First-principles data

AlSb (aluminum antimonide) in F-43m, cubic, Zn substituting for Al by hybrid DFT (HSE06) => nearest-neighbour Zn–Sb distance, charge state 0 2.62 Å, Zn displacement from the ideal lattice site, charge state 0 0.01 Å, nearest-neighbour Zn–Sb distance, charge state -1 2.63 Å, Zn displacement from the ideal lattice site, charge state -1 0.01 Å